DFT results

ZnCdSeTe in Pmm2, +1% uniaxial strain along [010]
functional: DFT (PBEsol)
longest Se bond length in the first coordination shell: 2.643 Å
average Poisson strain: -0.323 %